Simulation summary

Crystal  Space group  System  Method  Result
tin lead selenide (SnPb₄Se₅)  I-4m2  lattice parameters set to ZnPb₄Se₅ values  r2SCAN  density of states within about 0.2 eV of the Fermi level 0.149 states/eV per atom
AuO₂ (gold dioxide)  Cmcm  +1.6% uniaxial deformation along [100], cell otherwise fixed  PBE+D4  density of states within about 0.2 eV of the Fermi level 0.778 states/eV per atom
intermetallic AuIn₃  C2/m  under biaxial strain of -0.75% in the (001) plane  PBEsol  density of states within about 0.2 eV of the Fermi level 0.405 states/eV per atom; mean in-plane stress, positive in tension -0.419 GPa
intermetallic LiMg₂  P-3m1  +2.25% uniaxial deformation along [11-20], cell otherwise fixed  PBEsol  density of states within about 0.2 eV of the Fermi level 0.435 states/eV per atom; energy relative to the unstrained cell 1.563 meV/atom; uniaxial stress, positive in tension 0.928 GPa
intermetallic FeCdIn₈  C222  -  PBEsol  density of states within about 0.2 eV of the Fermi level 0.569 states/eV per atom; spin polarisation near the Fermi level -28.93 %; largest spin moment on one atom 1.751 μB
CuInO₂ (copper indium oxide)  P4mm  -  PBEsol  density of states within about 0.2 eV of the Fermi level 0.356 states/eV per atom; mean Fermi velocity 4.993 10⁵ m/s
CoTe  P63/mmc  at 2 GPa  LDA  density of states within about 0.2 eV of the Fermi level 0.762 states/eV per atom; mean Fermi velocity 3.631 10⁵ m/s
intermetallic LaY  R-3m  under 4 GPa pressure  PBEsol  density of states within about 0.2 eV of the Fermi level 1.056 states/eV per atom; enthalpy relative to the P-6m2 structure -56.14 meV/atom